Computed values

| compound | space group | system | experiment | theory | remark | result |
|---|---|---|---|---|---|---|
| AlAu4Sc2Mg | R-3m, rhombohedral | neutral Sc vacancy, 32-atom cell, from the pure elements | - | mBEEF | doubtful: it includes the strain energy of another functional's geometry | E_form 2.9 eV |
| Zr2FeAgF11 | C2/m, monoclinic | - | - | HSE06 | - | calculated energy gap between occupied and unoccupied states 3.942 eV; largest local magnetic moment (spin contribution) 3.628 Bohr magnetons |
| Ga2Cd3GeO8 | Cm, monoclinic | neutral Cd vacancy (site 3 of 3), 28-atom cell | - | RS-DDH | doubtful | calculated maximum bandgap in the neighbourhood of the Fermi energy 1.241 eV |
| (010) Mo3W2V3 surface | Immm, orthorhombic | 4.4 Å film | - | PBEsol | - | work function φ 4.7 eV |
| (11-20) Zr4C2SbS surface | P-6m2, hexagonal | 6.8 Å film | - | PBEsol | - | specific surface energy 2.2 J/m² |
| (101) CuPt3Co2 surface | P4/mmm, tetragonal | 10.4 Å film | - | PBEsol | - | N(E) within ~0.2 eV of E_F 0.953 states/eV per atom; electron spin polarization in an energy window around E_F -52.37 %; largest local magnetic moment (spin contribution) 2.045 Bohr magnetons |
| Bi6Se4S2Te3 | P-1, triclinic | - | - | r2SCAN | - | average electron effective mass 0.17 mₑ |
| Al2Ga2PAs3 | Amm2, orthorhombic | In substituting for Al (next to 2 As and 2 P), 1 in 8 | - | optB88-vdW | - | calculated maximum bandgap in the neighbourhood of the Fermi energy 1.113 eV; calculated energy gap between occupied and unoccupied states 1.113 eV |
| V2PtSe6 | C2/m, monoclinic | neutral vanadium self-interstitial, 27-atom cell | - | vdW-DF-cx | - | N(E) within ~0.4 eV of E_F 0.580 states/eV per atom; electron spin polarization in an energy window around E_F 27.28 %; total magnetic moment per cell 9.966 Bohr magnetons; largest local magnetic moment (spin contribution) 1.864 Bohr magnetons |
| 15R-carborundum | R3m, rhombohedral | Re substituting for Si (site 4 of 5), 1 in 35 | - | PBEsol | - | total magnetic moment per cell 1 Bohr magnetons; largest local magnetic moment (spin contribution) 0.461 Bohr magnetons |
| LiNbO3-type zinc metatitanate | - | Cr substituting for Ti, 1 in 8 | undoped ZnTiO3 (R-3): band gap 3.1 eV | HSE06 | - | calculated maximum bandgap in the neighbourhood of the Fermi energy 2.421 eV; calculated energy gap between occupied and unoccupied states 2.421 eV; total magnetic moment per cell 2 Bohr magnetons; largest local magnetic moment (spin contribution) 1.756 Bohr magnetons |
| TiTaSb | I4/mmm | (001) surface, 7.1 Å film | - | PBEsol+DMFT | - | largest lasting magnetic moment of any d shell in the paramagnetic regime 0.286 Bohr magnetons; largest instantaneous d-shell magnetic moment 1.675 Bohr magnetons; quasiparticle mass enhancement factor m*/m_b 1.252 |
| NbPd | P4/mmm | (101) surface, 11.5 Å film | - | r2SCAN | - | work function φ 4.6 eV |
| Hf4GeSi | I422 | - | - | r2SCAN | - | N(E) within ~0.2 eV of E_F 0.366 states/eV per atom |
| In8P3AsSb4 | Pm, monoclinic | neutral In vacancy (site 7 of 8), 32-atom cell, from the pure elements | - | MACE-MPA-0+D3(BJ) (machine-learned potential) | - | E_form 1.9 eV |
| NiSn2F6 | P-3, trigonal | - | - | TASK | - | magnetization M 0.2 μB per atom |
| Au4Cu | I4/mmm | - | - | r2SCAN | doubtful: the k-mesh, or the interpolation on it, may be too coarse | N(E) within ~0.4 eV of E_F 0.249 states/eV per atom |
| InAl3P3As | R3m | neutral P vacancy (next to 1 Al and 3 In), 32-atom cell | - | r2SCAN | - | mean outward NN displacement Δr around the defect -0.175 angstrom; largest host-atom relaxation distance 0.298 angstrom |
| (101) scheelite strontium tungsten oxide surface | - | 14.8 Å film | - | HLE16 | - | CBM depth below vacuum 3.0 eV |
| CsRb3Sn4Bi4 | Cm | - | - | r2SCAN | - | volume 42 Å^3/atom |
| (010) AlInTe3 surface | P21/c, monoclinic | 16.2 Å film | - | HSE12+SOC | doubtful: the cells may differ in a second way, such as a distortion that only some of them made, so their differences needn't come from the stated change | CBM depth below vacuum 4.3 eV |
| rock-salt HfN | Fm-3m | Ga substituting for Hf, 1 in 16 | - | LDA | doubtful: it includes the strain energy of another functional's geometry | substitution energy 4.5 eV |
| PtRh9Ru2 | P4/mmm, tetragonal | neutral Rh vacancy (site 4 of 4), 48-atom cell | - | r2SCAN | - | mean outward NN displacement Δr around the defect -0.033 angstrom; largest host-atom relaxation distance 0.059 angstrom |
| PdPtMgGe | F-43m, cubic | neutral Ge vacancy, 32-atom cell | - | PBEsol | - | N(E) within ~0.4 eV of E_F 0.465 states/eV per atom |